gaseous BCl(OiPr), name: chloro(isopropoxo)boron | binary-encounter-Bethe (BEB) theory on Hartree-Fock orbitals with an ωB97M-V threshold (remark: this method missed its lab check) | peak value of the total electron ionisation cross-section Q_ion: 13.7 Å²
gaseous SiHClBr2, name: dibromochlorosilane | binary-encounter-Bethe (BEB) theory on G0W0 levels//ωB97X-D3(BJ) (remark: this method missed its lab check) | peak value of the total electron ionisation cross-section Q_ion: 14.9 Å²
gaseous GeH2(iPr), name: dihydrido(isopropyl)germanium | binary-encounter-Bethe (BEB) theory on G0W0 levels//ωB97X-D3(BJ) (remark: this method missed its lab check) | peak value of the total electron ionisation cross-section Q_ion: 13.7 Å²
gaseous SbFCl, name: chlorofluoroantimony | binary-encounter-Bethe (BEB) theory on G0W0 levels//ωB97X-D3(BJ) (remark: this method missed its lab check) | peak value of the total electron ionisation cross-section Q_ion: 8.73 Å²
gaseous Ge(CH2Ph)Cl3, name: (benzyl)trichlorogermane | binary-encounter-Bethe (BEB) theory on G0W0 levels//ωB97X-D3(BJ) (remark: this method missed its lab check) | peak value of the total electron ionisation cross-section Q_ion: 29.6 Å²
gaseous BMe2(NC4H8), name: dimethyl(pyrrolidino)borane | binary-encounter-Bethe (BEB) theory on Hartree-Fock orbitals with an ωB97M-V threshold (remark: this method missed its lab check) | peak value of the total electron ionisation cross-section Q_ion: 19.6 Å²
gaseous Sb2, name: diantimony | binary-encounter-Bethe (BEB) theory on G0W0 levels//ωB97X-D3(BJ) (remark: this method missed its lab check) | peak value of the total electron ionisation cross-section Q_ion: 11.4 Å²
gaseous SiBr(OMe), name: bromo(methoxo)silicon | binary-encounter-Bethe (BEB) theory on Hartree-Fock orbitals with an ωB97M-V threshold (remark: this method missed its lab check) | peak value of the total electron ionisation cross-section Q_ion: 11.2 Å²
gaseous HI, name: hydrogen iodide | binary-encounter-Bethe (BEB) theory on Hartree-Fock orbitals with an ωB97M-V threshold (remark: this method missed its lab check) | peak value of the total electron ionisation cross-section Q_ion: 5.96 Å²
gaseous InMe2(OSiH3), name: dimethyl(siloxo)indium | binary-encounter-Bethe (BEB) theory on G0W0 levels//ωB97X-D3(BJ) (remark: this method missed its lab check) | peak value of the total electron ionisation cross-section Q_ion: 16.9 Å²
gaseous GeCl3(OiPr), name: trichloro(isopropoxy)germane | binary-encounter-Bethe (BEB) theory on Hartree-Fock orbitals with an ωB97M-V threshold (remark: this method missed its lab check) | peak value of the total electron ionisation cross-section Q_ion: 20.2 Å²
gaseous Sn(NCO)4, name: tetrakis(isocyanato)tin | binary-encounter-Bethe (BEB) theory on G0W0 levels//ωB97X-D3(BJ) (remark: this method missed its lab check) | peak value of the total electron ionisation cross-section Q_ion: 20.3 Å²
gaseous SiH2BrI, name: bromoiodosilane | binary-encounter-Bethe (BEB) theory on G0W0 levels//ωB97X-D3(BJ) (remark: this method missed its lab check) | peak value of the total electron ionisation cross-section Q_ion: 13.7 Å²
gaseous AlClI, name: chloroiodoaluminium | binary-encounter-Bethe (BEB) theory on Hartree-Fock orbitals with an ωB97M-V threshold (remark: this method missed its lab check) | peak value of the total electron ionisation cross-section Q_ion: 11.4 Å²
gaseous BH3(NHMe2), name: (dimethylamine)trihydridoboron | binary-encounter-Bethe (BEB) theory on G0W0 levels//ωB97X-D3(BJ) (remark: this method missed its lab check) | peak value of the total electron ionisation cross-section Q_ion: 11.9 Å²
gaseous ReO3(OH), name: hydroxotrioxorhenium | binary-encounter-Bethe (BEB) theory on G0W0 levels//ωB97X-D3(BJ) (remark: not checked against measurements) | peak value of the total electron ionisation cross-section Q_ion: 10.6 Å² | electron energy E_max at peak ionization cross section: 96 eV
gaseous Hf(CH2SiMe3)Cl3, name: trichloro(trimethylsilylmethyl)hafnium | binary-encounter-Bethe (BEB) theory on G0W0 levels//ωB97X-D3(BJ) (remark: not checked against measurements) | peak value of the total electron ionisation cross-section Q_ion: 30.3 Å² | electron energy E_max at peak ionization cross section: 68 eV
gaseous SiH3(hmds), name: (bis(trimethylsilyl)amino)silane | binary-encounter-Bethe (BEB) theory on G0W0 levels//ωB97X-D3(BJ) (remark: this method missed its lab check) | peak value of the total electron ionisation cross-section Q_ion: 32.6 Å²
gaseous SnMe3(SiCl3), name: trimethyl(trichlorosilyl)tin | binary-encounter-Bethe (BEB) theory on Hartree-Fock orbitals with an ωB97M-V threshold (remark: this method missed its lab check) | peak value of the total electron ionisation cross-section Q_ion: 24.1 Å²
gaseous SnMe3(dmae), name: (2-dimethylaminoethoxo)trimethyltin | binary-encounter-Bethe (BEB) theory on G0W0 levels//ωB97X-D3(BJ) (remark: this method missed its lab check) | peak value of the total electron ionisation cross-section Q_ion: 30.0 Å²
gaseous SiPh, name: phenylsilicon | binary-encounter-Bethe (BEB) theory on Hartree-Fock orbitals with an ωB97M-V threshold (remark: this method missed its lab check) | peak value of the total electron ionisation cross-section Q_ion: 16.6 Å²
gaseous InCl3(NMe3), name: trichloro(trimethylamine)indium | binary-encounter-Bethe (BEB) theory on Hartree-Fock orbitals with an ωB97M-V threshold (remark: this method missed its lab check) | peak value of the total electron ionisation cross-section Q_ion: 22.1 Å²
gaseous GaMe(OiPr), name: isopropoxo(methyl)gallium | binary-encounter-Bethe (BEB) theory on G0W0 levels//ωB97X-D3(BJ) (remark: this method missed its lab check) | peak value of the total electron ionisation cross-section Q_ion: 17.3 Å²
gaseous SbO(OH), name: hydroxooxoantimony | binary-encounter-Bethe (BEB) theory on G0W0 levels//ωB97X-D3(BJ) (remark: this method missed its lab check) | peak value of the total electron ionisation cross-section Q_ion: 7.95 Å²